Computed values

Within DFT-r2SCAN, CoNiAl2 (P4/mmm) (with the lattice vectors of CoNiZn2) is found to have a lowest zone-center optical phonon frequency (negative if imaginary) of 156.1 cm-1. Within PET-MAD-S 1.6+D3(BJ) (machine-learned potential), CdHgZn2S4 (R3m) is found to have a lowest zone-center optical phonon frequency (negative if imaginary) of 21.99 cm-1, a lattice thermal conductivity (κ_xx + κ_yy + κ_zz)/3 at 300 K of 1.230 W/m·K, a κ_L perpendicular to c at 300 K of 1.653 W/m·K, a κ_L,c(300 K) of 0.385 W/m·K and a mean phonon thermal conductivity κ_ph at 300 K, excluding phonon-isotope scattering of 1.254 W/m·K. GaAl2Sb3 (I-4m2) (pressure: 1 GPa) was studied in PET-OMat-S (machine-learned potential), where its lowest zone-center optical phonon frequency (negative if imaginary) equals 58.16 cm-1, its lattice thermal conductivity (κ_xx + κ_yy + κ_zz)/3 at 300 K equals 30.41 W/m·K, its κ_L perpendicular to c at 300 K equals 32.81 W/m·K and its mean phonon thermal conductivity κ_ph at 300 K, excluding phonon-isotope scattering equals 30.92 W/m·K. Within DFT-PBEsol, SrIrZn2 (R3m) is found to have a lowest zone-center optical phonon frequency (negative if imaginary) of 66.12 cm-1. NaMnCl3 (R-3) (-3% isotropic strain within the (11-20) plane) was studied in SevenNet-l3i5 (machine-learned potential), where its lowest zone-center optical phonon frequency (negative if imaginary) equals 78.82 cm-1. Within PET-OMat-S (machine-learned potential), Mg2Rh3In (Cmmm) is found to have a lowest zone-center optical phonon frequency (negative if imaginary) of 74.07 cm-1. Within rev-vdW-DF2, NbS (P-6m2) (-2% biaxial strain in the (10-10) plane) is found to have a lowest zone-center optical phonon frequency (negative if imaginary) of 371.8 cm-1. Within DFT-HSE06, ZrRu2Sn (Fm-3m) (+1% biaxial strain parallel to (001), zero out-of-plane strain) is found to have a lowest zone-center optical phonon frequency (negative if imaginary) of 181.3 cm-1. CsCl-type KH (Pm-3m) (+2.4% biaxial strain parallel to (001), zero out-of-plane strain) was studied in PET-OMat-S+D3(BJ) (machine-learned potential), where its lowest zone-center optical phonon frequency (negative if imaginary) equals 400.3 cm-1. SrAl2S4 (I422) was studied in DFT-PBEsol, where its lowest zone-center optical phonon frequency (negative if imaginary) equals 61.65 cm-1, its average high-frequency dielectric constant equals 4.856, its n_avg (long-wavelength limit, mean over directions) equals 2.204 and its birefringence (n_e − n_o) equals 0.123. MnOsAl (P4/nmm) (under uniaxial strain of +2% in the [100] direction) was studied in DFT-r2SCAN, where its lowest zone-center optical phonon frequency (negative if imaginary) equals 130.2 cm-1. Within DFT-r2SCAN, InGaCdO4 (R3m) (with the lattice vectors of InGaZnO4) is found to have a lowest zone-center optical phonon frequency (negative if imaginary) of 50.52 cm-1. Within DFT-r2SCAN, BaSb2O6 (P4/mmm) (+1% isotropic strain within the (001) plane) is found to have a lowest zone-center optical phonon frequency (negative if imaginary) of 121.0 cm-1. NbRuCo2 (P4/mmm) was studied in DFT-PBEsol, where its lowest zone-center optical phonon frequency (negative if imaginary) equals 162.8 cm-1. Within DFT-r2SCAN, SrSn4Se5 (Immm) (-3% uniaxial strain along [010], other dimensions held) is found to have a lowest zone-center optical phonon frequency (negative if imaginary) of -35.53 cm-1. Within PET-MAD-S 1.6 (machine-learned potential), zinc-blende Si0.5Ge0.5 ([001]–[110] shear strain: +1.2%) is found to have a lowest zone-center optical phonon frequency (negative if imaginary) of 410.5 cm-1, a lattice thermal conductivity (κ_xx + κ_yy + κ_zz)/3 at 300 K of 132.9 W/m·K and a mean phonon thermal conductivity κ_ph at 300 K, excluding phonon-isotope scattering of 190.2 W/m·K. Within PET-OMAD-S (machine-learned potential), Zn6S3SeTe2 (P3m1) is found to have a lowest zone-center optical phonon frequency (negative if imaginary) of 30.16 cm-1, a lattice thermal conductivity (κ_xx + κ_yy + κ_zz)/3 at 300 K of 6.890 W/m·K, a κ_L perpendicular to c at 300 K of 7.420 W/m·K, a κ_L,c(300 K) of 5.829 W/m·K and a mean phonon thermal conductivity κ_ph at 300 K, excluding phonon-isotope scattering of 7.122 W/m·K. Within DFT-PBEsol, Cu3TaS3Se (R3m) is found to have a lowest zone-center optical phonon frequency (negative if imaginary) of 84.47 cm-1, an average high-frequency dielectric constant of 6.756, a lattice thermal conductivity (κ_xx + κ_yy + κ_zz)/3 at 300 K of 6.011 W/m·K, a κ_L perpendicular to c at 300 K of 5.889 W/m·K, a κ_L,c(300 K) of 6.257 W/m·K and a mean phonon thermal conductivity κ_ph at 300 K, excluding phonon-isotope scattering of 6.078 W/m·K. Within DFT-r2SCAN, CsBr3 (P-1) is found to have a lowest zone-center optical phonon frequency (negative if imaginary) of 16.23 cm-1. Within DFT-PBEsol, In4S4TeSe (Imm2) (+4.5% shear strain between [010] and [001]) is found to have a lowest zone-center optical phonon frequency (negative if imaginary) of 32.13 cm-1, an average high-frequency dielectric constant of 5.648 and a n_avg (long-wavelength limit, mean over directions) of 2.377. Ba2OsBiO6 (R-3) (+1.5% strain along the [1-100] axis, no transverse cell relaxation) was studied in DFT-HSE06 (remark: not the ground state), where its lowest zone-center optical phonon frequency (negative if imaginary) equals 43.20 cm-1. CdZn3S3Te (Cm) (under uniaxial strain of +1.5% in the [100] direction) was studied in DFT-PBEsol, where its lowest zone-center optical phonon frequency (negative if imaginary) equals 26.86 cm-1. Within DFT-r2SCAN, MgCu2SiTe3Se (Cm) is found to have a lowest zone-center optical phonon frequency (negative if imaginary) of 52.80 cm-1. NbZn2Mg (P4/mmm) was studied in SevenNet-l3i5 (machine-learned potential), where its lowest zone-center optical phonon frequency (negative if imaginary) equals 113.8 cm-1. ScPdNi4 (F-43m) (+3% strain along the [110] axis, no transverse cell relaxation) was studied in DFT-PBEsol, where its lowest zone-center optical phonon frequency (negative if imaginary) equals 112.2 cm-1. Within sX-LDA, wurtzite CdTe (P63mc) (under uniaxial strain of -1% in the [0001] direction) is found to have a lowest zone-center optical phonon frequency (negative if imaginary) of 27.86 cm-1. Mg6S5Te (Cm) was studied in DFT-r2SCAN, where its lowest zone-center optical phonon frequency (negative if imaginary) equals 51.54 cm-1, its average high-frequency dielectric constant equals 4.033 and its n_avg (long-wavelength limit, mean over directions) equals 2.008. CsBeSb (P-6m2) was studied in DFT-PBEsol, where its lowest zone-center optical phonon frequency (negative if imaginary) equals 60.05 cm-1. Ta3AlC2 MAX phase (+1.5% strain along the [1-100] axis, no transverse cell relaxation) was studied in PET-OMAD-S (machine-learned potential), where its lowest zone-center optical phonon frequency (negative if imaginary) equals 47.06 cm-1. Ca2MgO3 (P-3m1) was studied in DFT-r2SCAN, where its lowest zone-center optical phonon frequency (negative if imaginary) equals 166.3 cm-1, its average high-frequency dielectric constant equals 3.453, its n_avg (long-wavelength limit, mean over directions) equals 1.858 and its birefringence (n_e − n_o) equals -0.001. In3AlNP3 (Cm) was studied in DFT-r2SCAN, where its lowest zone-center optical phonon frequency (negative if imaginary) equals 59.25 cm-1. ordered CdS0.8Te0.2 (R3m) was studied in DFT-PBEsol, where its lowest zone-center optical phonon frequency (negative if imaginary) equals 21.98 cm-1, its lattice thermal conductivity (κ_xx + κ_yy + κ_zz)/3 at 300 K equals 3.786 W/m·K, its κ_L perpendicular to c at 300 K equals 4.541 W/m·K and its mean phonon thermal conductivity κ_ph at 300 K, excluding phonon-isotope scattering equals 3.884 W/m·K.